DFT results

Mn3O2F2 (Imma)
functional: r2SCAN+U
total magnetic moment per atom: 0.00 Bohr magnetons per atom